DFT results

r²SCAN+rVV10 in VASP gives Sb_4 cluster on monolayer WSe2 (lowest total energy among the structures sampled, no cluster-surface reaction) (remark: this method missed its lab check) a per-atom atomization energy of the supported cluster, to free atoms and the bare surface of 2.39 eV.
HSE06+D3(BJ)//r²SCAN+rVV10 predicts that cluster of 6 Al atoms on freestanding single-layer MoS2 with one S vacancy per 16 top-layer S sites (lowest total energy among the structures sampled, no cluster-surface reaction) (remark: the same calculation in r2SCAN+rVV10 missed its lab check) has a per-atom atomization energy of the supported cluster, to free atoms and the bare surface of 3.00 eV.